Simulation summary

Formula	Space group	System	Theory	Remark	Result
BaSO4 (barium sulfate)	Pnma	free holes	r2SCAN + SOC	The holes are so heavy that they may hop rather than move in bands, which the calculation assumes	peak thermoelectric power factor per relaxation time at room temperature 8.6 ×10¹⁰ W/(m K² s); peak thermoelectric power factor per relaxation time at 600 K 11 ×10¹⁰ W/(m K² s); peak thermoelectric power factor per relaxation time at 900 K 11 ×10¹⁰ W/(m K² s)
Cu4Te4Ti	I-42m	at 300 K	r²SCAN	-	cubic anharmonic force as a percentage of the harmonic force at classical thermal displacements 21; percentage contribution of four-phonon processes to the scattering of heat-carrying phonons 10; 100 × κC/(κP + κC) 2
CuFSSr	P4/nmm	-	r²SCAN	-	average on-site harmonic force constant for strontium 113 N/m; average on-site harmonic force constant for copper 34 N/m; average on-site harmonic force constant for sulfur 98 N/m; average on-site harmonic force constant for fluorine 87 N/m
CuGaTe4Zn2	I-42m	-	r²SCAN	signs depend on the cell's orientation	SHG tensor component d14 94.6 pm/V